At the B1WC level, gamma-SeO2 (space group Pmc21) shows a calculated smallest valence-to-conduction band gap at the same k-point of 5.136 eV.